Simulation summary

| formula | symmetry | system | method | remark | result | expt. |
|---|---|---|---|---|---|---|
| Ti2Mo2C3 | R3m | - | PBEsol | - | unit cell dimension a 3.017 Å; length of lattice vector c 29.69 Å; mass per unit volume 6.890 g/cm^3; ⟨d_NN⟩ 2.111 Å; shortest Mo–X distance (X in the first shell) 2.135 Å; maximum distance from Mo to its first-shell neighbors 2.207 Å | - |
| Si5C3 | P-43m | - | HSE06+D3(BJ) | - | theoretical energy band gap 0.00 eV | - |
| intermetallic Ag₂AlSn | P-6m2 | - | LDA | doubtful | electronic DOS in a window of about ±0.2 eV centered on the Fermi energy 0.293 states/eV per atom | - |
| intermetallic TiAl | R-3m | - | PBE | - | mass per unit volume 3.697 g/cm^3; ⟨d_NN⟩ 2.867 Å; unit cell dimension a 2.884 Å; length of lattice vector c 14.00 Å; shortest interatomic distance involving Al 2.867 Å | TiAl (P4/mmm): density = 3.91 g/cm³ |
| half-Heusler YAuSn | - | - | PBE | doubtful: the gap is so narrow that the bands may be crossed or inverted | theoretical E_g^dir 0.728 eV | - |
| Co₂SiO₄ | Fd-3m | biaxially strained by +3% in the (001) plane | PBE | doubtful | mean in-plane stress (negative in compression) 7.944 GPa | - |
| lead mercury tin sulfide (Pb₃HgSnS₅) | I4mm | at p = 1 GPa | PBEsol | - | atomic volume 24.0 Å³/atom | - |
| B2 VRu | - | biaxially strained by +1% in the (001) plane | LDA | - | minimum optical phonon frequency ω_min at the Γ point (imaginary modes negative) 76.57 cm^-1 | - |